1. Bi2GeS4 (space group R-3m): Meep, on r²SCAN with the gap of HSE06 extinction ratio of the wire grid at 193 nm 10.7 dB, pass-axis transmittance of the wire grid at 193 nm 26 %
2. V2Se3 (space group #12): Meep, on r²SCAN+rVV10 with the gap of HSE06 extinction ratio of the wire grid at 193 nm 14.3 dB, pass-axis transmittance of the wire grid at 193 nm 25 %
3. Sc3VO6 (space group #148): Meep, on r²SCAN+U with the gap of HSE06 extinction ratio of the wire grid at 193 nm 5.2 dB, pass-axis transmittance of the wire grid at 193 nm 66 %
4. La7Sn3N2 (space group Cmmm), gap: HSE06, wavelength: 193, period: 100, width: 30, height: 150: Meep, on r²SCAN extinction ratio of the wire grid at 193 nm 11.2 dB, pass-axis transmittance of the wire grid at 193 nm 26 %